Zr3Rh3In (Cmcm); DFT (r2SCAN); logarithmic mean energy of the phonons that couple in r2SCAN: 11.6 meV; London penetration depth without defects: 70 nm; coherence length without defects in r2SCAN: 740 nm; product of λ and the phonons' mean square energy in r2SCAN: 97 meV²
NaCl-type YbTe; Boltzmann equation in the hybrid HSE06; share of the lattice thermal conductivity that is tunnelling between modes at 300 K by the Boltzmann equation in HSE06: 0.55 %; ratio of the best direction's lattice thermal conductivity to the worst's at 300 K by the Boltzmann equation in HSE06: 1.00; lattice thermal conductivity in its worst direction at 300 K by the Boltzmann equation in HSE06: 6.97 W/(m K); mean width of the phonons, as a share of their frequency, at 300 K by the Boltzmann equation in HSE06: 1.00 %; mean lattice thermal conductivity in HSE06 at 300 K: 7 W/(m K) [expt.: thermal conductivity = 2.01 W/(m K) (300 K, lattice part, approximate)]
ZnInGaO4 (R3m); hybrid DFT (HSE06); computed least direct gap: 3.04 eV; density: 6.39 g/cm³; energy above competing phases: 21 meV/atom [expt.: ZnInGaO4 (R-3m): band gap = 3.5 eV (single crystal); ZnInGaO4 (amorphous): density = 5.9 g/cm³ (film, X-ray reflectivity)]
Cu2BeGeS4 (I-4), gap: HSE06, wavelength: 589, thickness: 500; r2SCAN with independent particles and HSE06's gap, at 589 nm; refractive index at 589 nm, if that lies below the direct gap: 2.835; birefringence at 589 nm, if that lies below the direct gap: 0.011
Ba8HfTi7O24 (I4mm); r2SCANh; formation energy: -3.5 eV/atom
V4Co2N (Fd-3m); DFT (r2SCAN); shear modulus: 124 GPa; Young's modulus: 317 GPa
Ti3Ta2C4 (P-3m1); DFT (r2SCAN); magnetic moment: 0.0 μB/atom
Sr2Mn2O5 (Pbam); r2SCAN+U; free path beyond which half of the heat is carried at 300 K by the Boltzmann equation in r2SCAN+U: 20.0 nm; share of the heat-carrying phonons' scattering that is by four-phonon collisions at 300 K by the Boltzmann equation in r2SCAN+U: 7.9 %